Computed values

RPBE on rescaled r2SCAN geometries run on tetragonal dititanium nitride (Ti2N) in #136, one S atom captured by the N monovacancy, S adjacent to 6 Ti, relative to the defect-free crystal and gas-phase S2, pure N as reservoir for the removed N (remark: not checked against measurements) finished: solution energy E_sol excluding zero-point energy = 1.57 eV, solution energy with zero-point vibrational energy (ZPVE) evaluated at the r2SCAN level = 1.63 eV
HSE06 run on HfSiO4 in I41/amd, P on Si's site next to P on Si's site, charge -1, spin 1/2, about C1 symmetry, nucleus: P with 3 O at 1.55 to 1.58 Å and 1 P at 2.23 Å, part of the defect, 2.23 Å from the atom with the most spin (remark: this charge is never the stable one; the isotropic part lacks core polarization) finished: ³¹P Fermi contact hyperfine constant = 590 MHz, anisotropic part of the ³¹P hyperfine tensor, (A∥ − a_iso)/2 = 27.4 MHz
r2SCAN run on amorphous In-Ga mixed oxide with a molar In-to-Ga ratio of 1:2, O atom (bonded to 1 In and 2 Ga at 1.85 to 2.23 Å), non-defective cell, melt-quench realization 7 (remark: such values missed their lab check; a learned potential made the glass) finished: nuclear quadrupole coupling constant C_Q of ¹⁷O = -5.13 MHz, quadrupole asymmetry parameter η = 0.67
HSE06 run on m-hafnium oxide, Al-on-Hf substitution paired with a Sc-on-Hf substitution, charge -1, spin 1/2, about C1 symmetry, nucleus: Hf with 7 O at 2.07 to 2.22 Å, 3.14 Å from the atom with the most spin (remark: this charge is never the stable one; the isotropic part lacks core polarization) finished: ¹⁷⁷Hf A-tensor eigenvalue of smallest magnitude = -6.97 MHz, ¹⁷⁷Hf principal hyperfine coupling constant (middle by magnitude) = -7.19 MHz, hafnium-177 hyperfine interaction tensor eigenvalue farthest from zero = -7.98 MHz
rev-vdW-DF2 run on HCN adsorbed on Al-terminated Ni2Al3(10-11) (remark: this method missed its lab check) finished: adsorption energy (negative values indicate binding) = -2.47 eV, energy of formation from CH4(g), NH3(g) and H2(g) = 0.74 eV
optB88-vdW on rev-vdW-DF2 geometries run on pristine Ru(0001), ordered monolayer of the carboxylic acid C12H22O2 (R-COOH → RCOO* + ½ H2, R = undec-10-enyl), 4.54 × 10¹⁴ molecules/cm², 2 per cell (remark: not checked against measurements; noisy by about 0.05 eV) finished: bare-surface work function Φ0 = 5.32 eV
r2SCAN on HSE06 geometries run on wurtzite zinc oxide, Ir-on-Zn substitution, charge 0, spin 3/2, about C3v symmetry, nucleus: O with 3 Zn at 1.96 to 1.97 Å and 1 Ir at 2.15 Å, 2.15 Å from the atom with the most spin, mean of 3 alike (remark: in a test radical the isotropic part was over 25% off the all-electron value) finished: ¹⁷O isotropic hyperfine coupling constant = -26.1 MHz, anisotropic part b of the ¹⁷O hyperfine interaction (A∥ = a_iso + 2b) = -3.89 MHz
r2SCAN+rVV10 run on tetragonal ordered AlSb0.5As0.5 in #115, Cu-on-Al substitution, ordered phase of the alloy finished: Bader charge of the Cu atom in charge state -2 = 0.12 e